crystal & space group & system & theory & remark & result \\
\hline
LiSbSe$_{2}$ & R-3m & - & PBEsol & - & cell volume per atom 22.4 Å^3/atom \\
Sc$_{3}$YAl$_{2}$N$_{6}$ & P-3m1 & - & vdW-DF2 & - & formation energy per atom -1.62 eV atom⁻¹ \\
BaLa2Hg3 & P4/mmm & - & LDA & - & formation energy per atom -0.59 eV atom⁻¹ \\
BaSr$_{3}$S$_{4}$ & P4/mmm & at a pressure of 2 GPa & PBEsol+D3(BJ) & - & calculated minimum direct band gap 2.087 eV \\
MgZr$_{2}$Rh & P4mm & ε_[110] = +0.5%, uniaxial & r2SCAN & - & frequency of the lowest Γ-point optical mode (negative values denote imaginary frequencies) 125.0 cm⁻¹ \\
Ca$_{2}$LaS$_{3}$ & P-3m1 & - & r2SCAN & without LO-TO splitting & highest optical phonon frequency at Γ 303 cm⁻¹ \\
Rb3PSe4 & I-43m & on the lattice of Rb3SbSe4 & LDA & - & calculated minimum direct band gap 1.710 eV \\
CaOF & C2/m & - & N12 & - & cell volume per atom 12.8 Å^3/atom \\